Ge2C3 [R3m], on the lattice of Si2C3 by rev-vdW-DF2 (remark: doubtful: the k-mesh, or the interpolation on it, may be too coarse) -> mean density of states in a window of roughly ±0.2 eV centred on EF 0.174 states/eV per atom